Computed values

Crystal & Case & Functional & Remark & d$_{min}$(Cl_ads···O_surf), nonbonded [Å] & Largest change in chlorine-fluorine bond length on adsorption [Å] \\
\hline
ClF$_{3}$ on Si-CH$_{3}$-terminated α-cristobalite SiO$_{2}$(101) (4.9 Si-CH$_{3}$ per nm²) & associative (non-dissociative) adsorption at 0.61 nm⁻² & r²SCAN+rVV10 & at best metastable, as a reacted form is lower in r2SCAN+rVV10 & 2.51 & 0.027 \\